Computed values

Crystal; Case; Method; Remark; Adsorption energy of the intact molecule, negative when bound [eV]
amorphous SiO2 with 4.1×10¹⁴ OH/cm²; "dichlorobis(cyclopentadienyl)hafnium adsorbed on a full inhibitor layer of bis(dimethylamino)dimethylsilane (bound by SiMe2(NMe2)2 + H* → SiC4H12N* + C2H7N; 2.1 per nm²), less one molecule per cell,, A = 1.45 nm² per cell"; optB88-vdW//r²SCAN+rVV10; "not checked against measurements; one patch of a glass that a learned potential made; the reference layer relaxed to a lower form; the slab has a lower form"; -1.12